formula & case & method & remark & result \\
\hline
the reaction Al(CH3)2Cl* → Al(CH3)Cl* + CH3* on Al/Co-terminated CoAl(110) precovered with 6.6 CO per nm² & 0.91 nm² cell & optB88-vdW//rev-vdW-DF2 & the same calculation in rev-vdW-DF2 missed its lab check on clean surfaces' barriers; the saddle has no imaginary mode on a rigid slab; the layer rearranges into a higher form than its reference, and a lower one may exist & activation energy from the adsorbed reactant 0.40 eV; apparent activation energy relative to the gas-phase reactant -0.76 eV \\
reaction Ru(C2H5)Cp(CO)2* → Ru(C2H5)(CO)2* + (Cp)* on Ru(10-15) precovered with 11.8 H per nm² & A = 1.69 nm² & rev-vdW-DF2 & this method missed its lab check on clean surfaces' barriers; the barrier may be too high, as the path starts above the reactants' lowest state; DFT didn't follow the whole path & activation energy from the adsorbed reactant 1.03 eV; apparent activation energy relative to the gas-phase reactant -1.02 eV \\
splitting of an acac ligand from adsorbed Rh(acac)3, giving adsorbed Rh(acac)2 and co-adsorbed acac, on the rhodium (211) surface precovered with 5.6 NH per square nanometre & 1.78 nm² cell, acac: acetylacetonate & r2SCAN+rVV10//rev-vdW-DF2 & the same calculation in rev-vdW-DF2 missed its lab check on clean surfaces' barriers; DFT didn't follow the whole path; the slab's lower magnetic state isn't used & activation energy from the adsorbed reactant 1.15 eV \\
the reaction Mo(C6H6)* → Mo(cyclo[CCHCHCHCHCH])* + H* on Si-terminated Mo5Si3(110) & - & rev-vdW-DF2 & this method missed its lab check & activation energy from the adsorbed reactant 1.62 eV \\
reaction Ir(C2H4)2(acac)* → Ir(CH3C(O)CC(CH3)O)(C2H4)2* + H* on Ir(211) precovered with 6.6 CH3 per nm² & 1.82 nm² cell, acac: acetylacetonate & RPBE//rev-vdW-DF2 & the barrier may be far too high, as the path may not begin at the reactant's lowest pose; DFT didn't follow the whole path; the reactant is unbound in this method, so this means little & activation energy from the adsorbed reactant 4.15 eV \\
IrCl3* scission to IrCl2* + Cl* on Si-terminated IrSi (011) (axis convention b < a < c) precovered by 8.3 I nm⁻² & A = 1.57 nm² & r2SCAN+rVV10//rev-vdW-DF2 & the same calculation in rev-vdW-DF2 missed its lab check on clean surfaces' barriers; the layer rearranges into a higher form than its reference, and a lower one may exist; it may split as it lands; only an estimate, as no saddle converged & activation energy from the adsorbed reactant 0.29 eV \\
decomposition of CH3OH* to CH2OH* and H* on the Sc/Si-terminated (010) surface of ScSi indexed with c < a < b & - & optB88-vdW//rev-vdW-DF2 & the same calculation in rev-vdW-DF2 missed its lab check & activation energy from the adsorbed reactant 1.18 eV; apparent activation energy relative to the gas-phase reactant 0.18 eV \\
reaction Ni(iPr-dad)2* → Ni(CH3CH(CH2)NCHCHNCH(CH3)CH3)(iPr-dad)* + H* on Al-terminated NiAl(100) & iPr-dad: 1,4-diisopropyl-1,4-diazabutadiene & optB88-vdW//rev-vdW-DF2 & the same calculation in rev-vdW-DF2 missed its lab check & activation energy from the adsorbed reactant 1.21 eV; apparent activation energy relative to the gas-phase reactant -1.70 eV \\
reaction Mo(CO)6* → Mo(CO)5* + CO* on Si-terminated tetragonal MoSi2(112) precovered with 19.4 Mo per nm² & A = 1.65 nm² & RPBE//rev-vdW-DF2 & an adsorbed state may be short-lived; only an estimate, as no saddle converged & activation energy from the adsorbed reactant 0.14 eV \\
H loss from adsorbed SiH3CH3 to give SiH2CH3* and H* on the Ni/Si termination of NiSi(111) after preadsorption of 1.7 CH2CHCH2/nm² & A = 1.16 nm² & r2SCAN+rVV10//rev-vdW-DF2 & the same calculation in rev-vdW-DF2 missed its lab check on clean surfaces' barriers; the top lies below the separated reactants or products & activation energy from the adsorbed reactant -0.07 eV; reverse barrier referenced to the products adsorbed separately 1.30 eV; apparent activation energy relative to the gas-phase reactant -0.45 eV; transition-state destabilization relative to the clean surface, both energies referenced to the gas (positive = less stable) -0.15 eV \\
the reaction Al(N(CH3)2)2F* → Al(N(CH3)2)2* + F* on Al-terminated Ni2Al3(10-11) & - & rev-vdW-DF2 & this method missed its lab check & activation energy from the adsorbed reactant 1.19 eV; apparent activation energy relative to the gas-phase reactant -2.15 eV \\
the reaction Mo(CH2CHCH2)Cp(CO)2* → Mo(cyclo[CCHCHCHCH])(CH2CHCH2)(CO)2* + H* on Mo(321) precovered with 10.8 O per nm² & 1.67 nm² cell & RPBE//rev-vdW-DF2 & an adsorbed state may be short-lived; it may split as it lands; the barrier may be far too high, as the path may not begin at the reactant's lowest pose; the reactant is unbound in this method, so this means little & activation energy from the adsorbed reactant 2.51 eV \\
the reaction Al(CH3)2F* → Al(CH3)2* + F* on Pt(111) & - & r2SCAN+rVV10//rev-vdW-DF2 & the same calculation in rev-vdW-DF2 missed its lab check; a bond is so stretched that an adsorbate may be little more than its pieces; the barrier may be far too high, as the path may not begin at the reactant's lowest pose; a reactant or product has no intact minimum & activation energy from the adsorbed reactant 1.78 eV \\
reaction Rh(Cp)* → Rh(cyclo[CCHCHCHCH])* + H* on Al/Rh-terminated RhAl(110) precovered with 2.0 Al(CH3) per nm² & A = 1.01 nm² & RPBE//rev-vdW-DF2 & - & activation energy from the adsorbed reactant 1.33 eV; transition-state destabilization relative to the clean surface, both energies referenced to the gas (positive = less stable) -0.96 eV \\
Al(CH3)2ClI* → Al(CH3)2I* + Cl* on Al/Cu-terminated η2-CuAl(001) (axes b < c < a) & - & RPBE//rev-vdW-DF2 & - & activation energy from the adsorbed reactant 0.69 eV \\
SiF4* ⟶ SiF3* + F* on a 14.8 nm⁻² F-precovered, Si-terminated Mo3Si(110) surface & A = 1.35 nm² & rev-vdW-DF2 & this method missed its lab check on clean surfaces' barriers; the surface itself rearranges; the layer rearranges into a lower form than its reference; the layer has a lower arrangement that the search missed; the barrier may be too high, as the path starts above the reactants' lowest state; counts from the reactant's rearranged layer; the top may be too high, as its layer is in a higher form than the reactant's; may include a further rebuilding of the surface & activation energy from the adsorbed reactant 2.58 eV \\
reaction AlH3(N(CH3)3)* → AlH3* + N(CH3)3* on Al/Cu-terminated θ-CuAl2(101) & - & RPBE//rev-vdW-DF2 & a bond is so stretched that an adsorbate may be little more than its pieces; the barrier may be far too high, as the path may not begin at the reactant's lowest pose; it probably has a faster way to split & activation energy from the adsorbed reactant 0.51 eV \\
reaction Ru(chd)(CO)3* → Ru(CO)3* + chd* on Al-terminated RuAl(100) precovered with 4.3 C2H5 per nm² & 1.61 nm² cell, chd: 1,3-cyclohexadiene & RPBE//rev-vdW-DF2 & the reactant is unbound in this method, so this means little & activation energy from the adsorbed reactant 2.13 eV \\
SiH2I2* dissociation to SiHI2* + H* on the (112) face of Si-terminated tetragonal WSi2 carrying 6.4 CH per nm² & A = 1.24 nm² & r2SCAN+rVV10//rev-vdW-DF2 & the same calculation in rev-vdW-DF2 missed its lab check on clean surfaces' barriers; the surface itself rearranges; the layer rearranges into a higher form than its reference, and a lower one may exist; the saddle is mainly another motion than the bond's breaking & activation energy from the adsorbed reactant 0.72 eV; reverse barrier referenced to the products adsorbed separately 1.59 eV; transition-state destabilization relative to the clean surface, both energies referenced to the gas (positive = less stable) 0.51 eV \\
reaction HfHCpCl2* → HfHCl2* + (Cp)* on Hf/N-terminated HfN(100) & - & rev-vdW-DF2 & this method missed its lab check; DFT didn't follow the whole path & activation energy from the adsorbed reactant 1.44 eV \\
reaction Zr(CH3O)(MeCp)2(CH3)* → Zr(cyclo[C(CH3)CHCCHCH])(CH3O)(MeCp)(CH3)* + H* on Al-terminated D023-ZrAl3(110) & - & RPBE//rev-vdW-DF2 & the reactant is unbound in this method, so this means little & activation energy from the adsorbed reactant 1.08 eV \\
Si3H8* dissociation into SiH3SiH2SiH2* and H* on Si-terminated CoSi2(111) with 9.0 preadsorbed Cl atoms per nm² & A = 1.12 nm² & RPBE//rev-vdW-DF2 & the surface itself rearranges; the layer rearranges into a higher form than its reference, and a lower one may exist; may include a further rebuilding of the surface; a lower path may have been missed; the reactant is unbound in this method, so this means little & activation energy from the adsorbed reactant 3.01 eV \\
H loss from adsorbed SiH3Cl to give SiH2Cl* and H* on the Co/Si termination of CoSi(100) after preadsorption of 3.4 CO/nm² & A = 1.17 nm² & RPBE//rev-vdW-DF2 & it may split as it lands & activation energy from the adsorbed reactant 0.35 eV \\
the reaction Al(C2H5)3* → Al(C2H5)2* + C2H5* on Al/Sc-terminated Al3Sc(111) precovered with 6.9 Cl per nm² & 1.16 nm² cell & RPBE//rev-vdW-DF2 & the layer rearranges into a higher form than its reference, and a lower one may exist; the reactant is unbound in this method, so this means little & activation energy from the adsorbed reactant 1.50 eV \\